DFT results

LAK predicts that dhcp La [P63/mmc] has a spin magnetic moment μ_S on the lanthanum atom of 0.48 μ_B.